DFT results

We ran r2SCAN+DMFT at 600 K, paramagnetic on Cu3O4 [#88] and found that its maximum instantaneous local moment along a single axis (DMFT) is 0.89 Bohr magnetons.